| crystal | space group | functional | remark | Debye temperature Θ_D from the average sound velocity [K] |
|---|---|---|---|---|
| orthorhombic TiZrW2N4 | Amm2 | DFT-PBEsol | - | 676.1 |
| Cs2PbSb2 | Ibam | DFT-PBEsol | - | 80.78 |
| rhombohedral KNaSnPbBr6 | R3 | PET-OMat-S (machine-learned potential) | - | 109.9 |
| monoclinic Sn5Se6 | C2/m | DFT-PBEsol | - | 203.1 |
| Li2YScS4 | P2/m | PET-OMat-S (machine-learned potential) | - | 396.4 |
| rhombohedral CaSb2ZrO6 | R3 | DFT (r2SCAN) | doubtful | 293.8 |
| tetragonal AgBS2 | I-42d | DFT-PBEsol | - | 284.1 |
| BaLaTe2 | R-3m | DFT-PBEsol | - | 195.3 |